Simulation summary

We ran HSE06 hybrid DFT on Ni₂In (space group Fd3̄m, no. 227) and found that its DOS near EF (about ±0.2 eV) is 0.702 states/eV per atom.
We ran DFT-LDA on Mo₄AlSnC₂ (space group P6̄m2, no. 187) (at the lattice parameters of Nb₄AlSnC₂) and found that its DOS near EF (about ±0.2 eV) is 0.730 states/eV per atom.
We ran HSE03 on ScHf₄Cu (space group P4/mmm, no. 123) and found that its DOS near EF (about ±0.2 eV) is 0.705 states/eV per atom.
We ran r2SCAN+rVV10 on La₂PtCuC (space group P4/mmm, no. 123) (at the lattice parameters of La₂CoCuC) and found that its DOS near EF (about ±0.2 eV) is 0.675 states/eV per atom.
When ZrMo₂SiC₄ (space group P3m1, no. 156) ((101̄0) biaxial strain, ε = -0.5%) is calculated with TPSS, the DOS near EF (about ±0.2 eV) is 0.338 states/eV per atom.
When SrAgGaN (space group P4/nmm, no. 129) (at the lattice parameters of SrCuGaN) is calculated with optB88-vdW (remark: doubtful), the DOS near EF (about ±0.2 eV) is 0.229 states/eV per atom.
When SrRhNi (space group Imma, no. 74) is calculated with DFT-LDA, the DOS near EF (about ±0.2 eV) is 0.883 states/eV per atom.
When Cu7Ge (space group Fm-3m) (+2.25% shear strain between [110] and [001]) is calculated with MS2, the DOS near EF (about ±0.2 eV) is 0.272 states/eV per atom, the E(ε) − E(0) is 1.757 meV atom⁻¹ and the shear stress τ is 2.053 GPa.
We ran optB86b-vdW on CaZrIr₂ (space group P4/mmm, no. 123) ((001) biaxial strain, ε = -4.5%) (remark: doubtful) and found that its DOS near EF (about ±0.2 eV) is 0.370 states/eV per atom and its ⟨vF⟩ is 7.132 10⁵ m/s.
We ran r2SCAN meta-GGA on Hf₂InC (space group R3m, no. 160) and found that its DOS near EF (about ±0.2 eV) is 0.219 states/eV per atom, its ⟨vF⟩ is 6.711 10⁵ m/s, its intraband plasma frequency ωp (isotropic average) is 3.973 eV, its ωp (basal plane) is 4.765 eV, its intraband plasma energy for polarisation parallel to the c axis is 1.398 eV and its direction-averaged ρλ is 23.19 10⁻¹⁶ Ω m².
When YScSn₂ (space group Amm2, no. 38) is calculated with r2SCAN meta-GGA, the DOS near EF (about ±0.2 eV) is 0.538 states/eV per atom and the ⟨vF⟩ is 4.603 10⁵ m/s.
We ran HSE06 hybrid DFT on SrRu₂GeAs (space group I4mm, no. 107) and found that its DOS near EF (about ±0.2 eV) is 0.361 states/eV per atom, its isotropic shear modulus μ (Hill approximation) is 66.20 GPa, its E_VRH is 158.8 GPa, its C11 is 225.6 GPa, its C12 is 67.18 GPa and its C13 is 43.27 GPa.
We ran WC on rutile MoO₂ (space group P4₂/mnm, no. 136) and found that its DOS near EF (about ±0.2 eV) is 0.511 states/eV per atom, its spin polarization around the Fermi energy is 36.02 % and its largest local magnetic moment (spin contribution) is 1.620 μB.
When WPt₂Ni (space group I4̄m2, no. 119) is calculated with N12, the DOS near EF (about ±0.2 eV) is 0.658 states/eV per atom and the ⟨vF⟩ is 3.928 10⁵ m/s.
When PtAl4Ge (space group P4/mmm) is calculated with r2SCAN+rVV10, the DOS near EF (about ±0.2 eV) is 0.203 states/eV per atom.
We ran DFT (PBEsol) on Cr₅Pb (space group Cmmm, no. 65) (at the lattice parameters of V₅Pb) (remark: doubtful) and found that its DOS near EF (about ±0.2 eV) is 0.921 states/eV per atom, its spin polarization around the Fermi energy is -48.57 % and its largest local magnetic moment (spin contribution) is 2.029 μB.
We ran HSE06 hybrid DFT on Rh2ZnIn (space group P4/mmm) (+2% biaxial strain in the (110) plane) and found that its DOS near EF (about ±0.2 eV) is 0.275 states/eV per atom, its ⟨vF⟩ is 7.464 10⁵ m/s, its E(ε) − E(0) is 11.22 meV atom⁻¹ and its average in-plane stress (σxx + σyy)/2 (tensile > 0) is 5.811 GPa.
When La2YTi (space group Pmmm) is calculated with rev-vdW-DF2, the DOS near EF (about ±0.2 eV) is 1.449 states/eV per atom and the ⟨vF⟩ is 2.774 10⁵ m/s.
When CoTe (space group P63/mmc) is calculated with DFT (PBEsol), the DOS near EF (about ±0.2 eV) is 0.800 states/eV per atom, the ⟨vF⟩ is 3.744 10⁵ m/s, the isotropic shear modulus μ (Hill approximation) is 58.71 GPa, the E_VRH is 153.9 GPa, the C11 is 219.0 GPa and the C12 is 99.42 GPa.
When PtNbSe₄ (space group P2/m, no. 10) is calculated with MS0, the DOS near EF (about ±0.2 eV) is 0.545 states/eV per atom.
We ran DFT (PBEsol) on AgPt (space group P4/nmm, no. 129) and found that its DOS near EF (about ±0.2 eV) is 0.875 states/eV per atom, its ⟨vF⟩ is 4.047 10⁵ m/s, its isotropic shear modulus μ (Hill approximation) is 60.12 GPa, its E_VRH is 162.9 GPa, its C11 is 315.3 GPa and its C12 is 104.7 GPa.
When ZrNbSe₄ (space group I4̄m2, no. 119) (under uniaxial strain of -1.5% in the [001] direction) is calculated with DFT-LDA, the DOS near EF (about ±0.2 eV) is 0.366 states/eV per atom, the E(ε) − E(0) is 1.285 meV atom⁻¹ and the σ_uniaxial (tensile > 0) is -1.180 GPa.
We ran HSE06 hybrid DFT on ScNbCr₄ (space group F4̄3m, no. 216) and found that its DOS near EF (about ±0.2 eV) is 0.339 states/eV per atom, its isotropic shear modulus μ (Hill approximation) is 66.00 GPa, its E_VRH is 179.7 GPa, its C11 is 275.9 GPa, its C12 is 186.5 GPa and its C44 is 85.73 GPa.
When Ti₃Pt (space group Pm3̄n, no. 223) (at a pressure of 4.5 GPa) is calculated with mBEEF, the DOS near EF (about ±0.2 eV) is 1.145 states/eV per atom.